{"compound": "NaAgSe", "space_group": "P4/nmm, no. 129", "method": "GGA-PBEsol", "mass density [g cm⁻³]": 5.490, "average nearest-neighbor distance ⟨dNN⟩ [angstrom]": 2.826, "a-axis lattice constant [angstrom]": 4.199, "lattice parameter c [angstrom]": 7.200, "average of the 4 shortest interatomic distances from the Ag site [angstrom]": 2.755}
{"compound": "LaTiAl2O6", "space_group": "P4/mmm, no. 123", "method": "GGA-PBE", "mass density [g cm⁻³]": 5.423, "average nearest-neighbor distance ⟨dNN⟩ [angstrom]": 1.991, "a-axis lattice constant [angstrom]": 3.739, "lattice parameter c [angstrom]": 7.374, "average of the 12 shortest interatomic distances from the Ti site [angstrom]": 2.587}
{"compound": "Ba2TaSnO6", "space_group": "P4/mmm", "method": "LDA", "mass density [g cm⁻³]": 7.687, "average nearest-neighbor distance ⟨dNN⟩ [angstrom]": 2.182, "a-axis lattice constant [angstrom]": 5.943, "lattice parameter c [angstrom]": 4.099, "average of the 12 shortest interatomic distances from the Ba site [angstrom]": 2.950}
{"compound": "InGaAl2N4", "space_group": "Ama2, no. 40", "method": "GGA-PBE", "mass density [g cm⁻³]": 5.050, "average nearest-neighbor distance ⟨dNN⟩ [angstrom]": 1.944, "a-axis lattice constant [angstrom]": 6.515, "lattice parameter b [angstrom]": 6.517, "lattice parameter c [angstrom]": 9.124}
{"compound": "La2MnSiO6", "space_group": "P-1", "method": "GGA-PBE", "remark": "not the ground state", "mass density [g cm⁻³]": 6.397, "average nearest-neighbor distance ⟨dNN⟩ [angstrom]": 1.969, "a-axis lattice constant [angstrom]": 5.475, "lattice parameter b [angstrom]": 5.480, "lattice parameter c [angstrom]": 5.535, "average of the 6 shortest interatomic distances from the Mn site [angstrom]": 2.145}
{"compound": "Mg4TeO7", "space_group": "F-43m, no. 216", "method": "GGA-PBEsol", "mass density [g cm⁻³]": 3.518, "average nearest-neighbor distance ⟨dNN⟩ [angstrom]": 1.915, "a-axis lattice constant [angstrom]": 8.600, "average of the 4 shortest interatomic distances from the Mg site [angstrom]": 1.942}
{"compound": "Zn2SSe", "space_group": "P-4m2", "method": "GGA-PBE", "mass density [g cm⁻³]": 4.596, "average nearest-neighbor distance ⟨dNN⟩ [angstrom]": 2.400, "a-axis lattice constant [angstrom]": 3.954, "lattice parameter c [angstrom]": 5.589, "shortest interatomic distance involving Zn [angstrom]": 2.379}
{"compound": "Cu2CeYSe4", "space_group": "C2/m, no. 12", "method": "GGA-PBEsol", "mass density [g cm⁻³]": 6.014, "average nearest-neighbor distance ⟨dNN⟩ [angstrom]": 2.488, "a-axis lattice constant [angstrom]": 13.01, "lattice parameter b [angstrom]": 4.038, "lattice parameter c [angstrom]": 7.127, "lattice angle β of the conventional cell [°]": 97.75}
{"compound": "ZrCr3N4", "space_group": "R-3m, no. 166", "method": "GGA-PBE", "mass density [g cm⁻³]": 6.433, "average nearest-neighbor distance ⟨dNN⟩ [angstrom]": 2.107, "a-axis lattice constant [angstrom]": 3.068, "lattice parameter c [angstrom]": 28.80, "average of the 6 shortest interatomic distances from the Cr site [angstrom]": 2.109}
{"compound": "Y3GaN4", "space_group": "P3m1", "method": "GGA-PBEsol", "mass density [g cm⁻³]": 5.099, "average nearest-neighbor distance ⟨dNN⟩ [angstrom]": 2.147, "a-axis lattice constant [angstrom]": 3.768, "lattice parameter c [angstrom]": 20.80, "average of the 4 shortest interatomic distances from the Y site [angstrom]": 2.236}
{"compound": "ordered Ga0.5Sc0.5N", "space_group": "R-3m, no. 166", "method": "GGA-PBEsol", "mass density [g cm⁻³]": 5.769, "average nearest-neighbor distance ⟨dNN⟩ [angstrom]": 2.162}
{"compound": "PbSnAsF", "space_group": "Amm2, no. 38", "method": "rev-vdW-DF2", "mass density [g cm⁻³]": 7.122, "average nearest-neighbor distance ⟨dNN⟩ [angstrom]": 2.730, "a-axis lattice constant [angstrom]": 3.787, "lattice parameter b [angstrom]": 3.803, "lattice parameter c [angstrom]": 13.59, "average of the 5 shortest interatomic distances from the As site [angstrom]": 2.867}